{"formula": "tetragonal Mn5Cr4", "sg": "I4/mmm, #139", "xc": "r2SCAN", "volume dependence of the magnetic moment, ∂ln m/∂ln V": 0.79, "K [GPa]": 86.8}
{"formula": "orthorhombic Ta2FeSe5", "sg": "Cmcm, #63", "xc": "r²SCAN+rVV10", "volume dependence of the magnetic moment, ∂ln m/∂ln V": 0.84, "K [GPa]": 31.2}